Simulation summary

When cubic FeIr3 (Pm-3m) ([001] axis strained uniaxially by +0.8%) is calculated with DFT-PBEsol, the density of states within about 0.4 eV of the Fermi level is 1.104 states/eV per atom, the largest spin moment on one atom is 2.255 μB, the magnetocrystalline anisotropy (positive for an easy axis) is -1.437 meV/atom, the magnetocrystalline anisotropy per volume (positive for an easy axis) is -17.15 MJ/m³, the orbital moment of the most magnetic element is 0.111 μB and the energy relative to the unstrained cell is 0.916 meV/atom.
We ran DFT-r2SCAN on antiperovskite AlCLu3 (lattice parameters set to Lu3TlC values) (remark: without LO-TO splitting) and found that its top optical phonon is 398 cm⁻¹.
We ran v2-sregTM on tetragonal CaGaPbPt2 (P4/nmm) ((001)-plane biaxial strain: -2.4%, cell clamped out of plane) and found that its calculated band gap is 0.00 eV.
When triclinic Ni2Pt3 (P-1) (ferromagnetic order) is calculated with HSE12, the density of states within about 0.2 eV of the Fermi level is 0.321 states/eV per atom, the spin polarisation near the Fermi level is -17.64 % and the largest spin moment on one atom is 1.427 μB.
We ran PET-OMat-S (machine-learned potential) on trigonal Mg2Se3TeZn2 (P3m1) and found that its shear modulus (Hill average) is 18.14 GPa, its Young's modulus (Hill average) is 47.97 GPa, its elastic constant C11 is 68.90 GPa, its elastic constant C12 is 33.36 GPa, its elastic constant C13 is 29.05 GPa and its elastic constant C33 is 85.32 GPa.
When cubic Cu6LuSe8 (Fm-3m) is calculated with PBEsol+DMFT, the largest lasting moment of a d shell in the paramagnet is 0.000 μB, the largest instantaneous moment of a d shell is 0.334 μB and the mass enhancement of the quasiparticles is 1.002.
We ran DFT-r2SCAN on orthorhombic ordered AuTe0.5S0.5 (Cmc21) (remark: doubtful: it relaxed to a cell whose proportions differ from the given one's by over 8%) and found that its energy of formation is 0.05 eV per atom.
When CuAuLi8 (I41/a) (+1% biaxial strain in the (001) plane) is calculated with optPBE-vdW, the volume is 16.2 Å³ per atom.